Q: What does DFT (PBEsol) give for the band of the O-H stretch of OH bonded to Si (the higher in wavenumber of 2 such; one mode per cell) at the reacting site before the step La-O-H* + HfCl4 → La-O-HfCl3* + HCl (earlier: LaCp3 binds at O-H and loses Cp as CpH, then H2O replaces the grafted group's Cp with OH, releasing CpH (twice)) on α-cristobalite SiO₂(101) with a single-silanol density of 4.9 nm⁻² (1.6 nm² cell) (remark: such values missed their lab check in r2SCAN+rVV10; other bonds also changed, which the equation doesn't show)?
A: The harmonic vibrational frequency is 3731 cm⁻¹.

Q: What does rev-vdW-DF2 give for the band of the O-H stretch of hydrogen-bonded OH bonded to two Hf (the higher in wavenumber of 2 such; one mode per cell) at the reacting site after the step O-H* + MoOCl4 → O-MoOCl3* + HCl on hydroxylated monoclinic HfO2(-111), with 2.3 terminal OH and 2.3 bridging OH per nm² (1.3 nm² cell) (remark: such values missed their lab check in r2SCAN+rVV10; other bonds also changed, which the equation doesn't show; the product may have lower forms)?
A: The harmonic vibrational frequency is 3227 cm⁻¹.

Q: What does r²SCAN+rVV10 give for the band of the symmetric Ge-H stretch of GeH2 bonded to Ge (one mode per cell) at the reacting site after the step Ge2H6(g) → Ge2H5* + H* (at neighbouring atoms of two dimers in one row (bare Si and bare Ge)) on clean Si(001)-2×1 (2.4 nm² cell) (remark: the product may have lower forms)?
A: The harmonic vibrational frequency is 2141 cm⁻¹, the 0→1 transition wavenumber (Morse oscillator estimate) is 2064 cm⁻¹ and the harmonic frequency ω of the deuterated analog (D for H) is 1520 cm⁻¹.

Task: estimate the DFT (PBEsol) result for the band of the antisymmetric Mo-C stretch of C bonded to three Mo, O and W (the 3rd highest in wavenumber of 3 such; one mode per cell) at the reacting site after the step W(CO)6 → W(CO)5* + CO* on bare molybdenum (110) substrate (1.1 nm² cell) (remark: such values missed their lab check in r2SCAN+rVV10; the product may have lower forms).
Answer: harmonic vibrational frequency 334 cm⁻¹

Q: What does HSE06 at r²SCAN's lattice give for the C-C pair (CAl–CAl) in α-Al₂O₃ [R3̄c] (charge +4, Ci symmetry, local vibrational mode: the highest of 6, shared by the defect's C and C) (remark: its lab check passed, but had no case like this)?
A: The harmonic frequency is 1546 cm⁻¹.

Q: What does r2SCAN meta-GGA give for the Na-H pair (Na_Ca–Hᵢ) in cubic CaF₂ (charge 0, C2v symmetry, local vibrational mode: the 3rd highest of 4, a bend or wag of H across its bonds to F and F)?
A: The harmonic frequency is 1089 cm⁻¹ and the harmonic LVM frequency ω after D-for-H substitution at the defect is 789 cm⁻¹.